First-principles data

HSE06 gives a (110)-oriented TaCuZn2 surface (space group P4/mmm, no. 123) (5.9 Å film) a computed band gap of 0.00 eV.
PBEsol predicts that an Ag substitutional on In in CdIn2O4 (space group I4_1/amd, no. 141) (1 in 8) has a net spin moment of the cell of 1.998 μB and a largest spin moment on one atom of 0.678 μB.
PBEsol gives a neutral C interstitial in Y8Ge5Te (space group I-4, no. 82) (28-atom cell) a density of states within about 0.4 eV of the Fermi level of 0.522 states/eV per atom.
Experimentally, In2O3 (Ia-3) has an ionisation energy of 8.15 eV. LDA predicts that a (001)-oriented In2O3 surface (space group C2/m, no. 12) (6.6 Å film) has an ionization potential of 6.89 eV.
HSE06 gives YRu2GeC (space group Cmcm, no. 63) a formation energy of -0.62 eV/atom.
r2SCAN gives a (110)-oriented MoMnAs surface (space group F-43m, no. 216) (9.9 Å film) (remark: doubtful) a magnetic moment of 0.27 μB/atom.
BLYP gives a Hf substitutional on Al in tetragonal Pt3Al (space group P4/mbm, no. 127) (1 in 8) a density of states within about 0.4 eV of the Fermi level of 0.565 states/eV per atom.
PBEsol gives a film with its surfaces parallel to the (001) planes of ReTe2 (about 13 Å thick, with S for the outermost Te) a mean distance to the nearest neighbour of 2.503 Å, a height between the outermost atoms of 10.65 Å and a distance from a replaced site to the nearest atom of the rest of the film of 2.275 Å.